Calculated properties

Within PBEsol ΔSCF on r2SCAN+rVV10 geometries, a surface Ta atom (bonded to H and 5 N; 0.6 Å below the adsorbate-free surface's top heavy atom; one of 3 alike) beside intact adsorbed Si2H6 on clean c-TaN(100) with a distorted structure (surface coverage 0.65 nm⁻²) (remark: its lab check passed, but had no case like this; the thin slab distorts; the surface is metastable, as it has a lower form; the slab is probably too thin, so it may be 0.4 eV off; its calibration, in a metal, may not carry over; at best metastable, as a reacted form is lower) is found to have a BE(Ta 4f7/2) relative to the Fermi edge with single-line experimental calibration of 23.60 eV.